First-principles data

With PBE+U, we obtain for V2ZnCoO7 in C2 a formation energy of -2.08 eV per atom.
Calculations on Pt4SiGe in P-6m2 with revPBE (remark: doubtful: it includes the strain energy of another functional's geometry) yield a formation energy of -0.26 eV per atom.
Calculations on Mg3SSe2 in I-4m2 with PBEsol yield a formation energy of -1.28 eV per atom.
Calculations on Ni2PBr in P3m1 with PBE yield a formation energy of 0.01 eV per atom.
Calculations on HgTi2N2 in P4mm with PBE yield a formation energy of -0.84 eV per atom.
With SevenNet-l3i5 (machine-learned potential), we obtain for Bi3In4Sb in P-43m a formation energy of -0.01 eV per atom.
With r2SCAN, we obtain for ordered PbZr0.5Ti0.5O3 in P4/mmm (optimized from a Cmmm geometry) a formation energy of -2.58 eV per atom.
With vdW-DF-cx, we obtain for Al2W3Zr3C4 in P3m1 a formation energy of -0.51 eV per atom.
Calculations on VNbTi2O8 in Pmmm with LDA (remark: doubtful: it includes the strain energy of another functional's geometry) yield a formation energy of -3.10 eV per atom.
With PBEsol, we obtain for InYN2 in P4/mmm a formation energy of -0.82 eV per atom.
With PBE, we obtain for ordered SnZr0.5Ti0.5O3 in Pmm2 a formation energy of -2.36 eV per atom.
With RPBE, we obtain for Al3B5Ge in Amm2 (remark: doubtful: it includes the strain energy of another functional's geometry) a formation energy of 0.28 eV per atom.
Calculations on Hg3Bi2 in Pn-3m with r2SCAN (remark: doubtful: it includes the strain energy of another functional's geometry) yield a formation energy of 0.27 eV per atom.
With r2SCAN, we obtain for TaSbS5 in I4mm (remark: doubtful: it includes the strain energy of another functional's geometry) a formation energy of -0.22 eV per atom.
With MACE-MPA-0 (machine-learned potential), we obtain for Ba3HfZrO7 in I4mm a formation energy of -3.33 eV per atom.
With PBEsol, we obtain for TlAgSe2 in I-42d a formation energy of -0.15 eV per atom.
Calculations on W2CsS6 in Fd-3m with PBE yield a formation energy of -0.44 eV per atom.
Calculations on B5P2As2Sb in I-4m2 with PBEsol yield a formation energy of -0.04 eV per atom.
With PBE, we obtain for Co3Li4Ge in R32 a formation energy of 0.07 eV per atom.
With r2SCAN, we obtain for ordered InP0.5Sb0.5 in R3m a formation energy of -0.24 eV per atom.
As measured, La2Al2O6 (R-3c) has a formation enthalpy of -3588 kJ/mol, or -3.7185 eV/atom (298 K). Calculations on lanthanum aluminate (LaAlO3) in P63/mmc with MACE-MPA-0 (machine-learned potential) yield a formation energy of -3.23 eV per atom.
With PET-OMAD-S (machine-learned potential), we obtain for Be2CdGe2 in P4/nmm a formation energy of 0.25 eV per atom.
Calculations on AuCu2Zr in Fm-3m with LDA (remark: doubtful: it includes the strain energy of another functional's geometry) yield a formation energy of -0.28 eV per atom.
With SevenNet-0 (machine-learned potential), we obtain for Al4Ga4NP7 in Cm a formation energy of -0.48 eV per atom.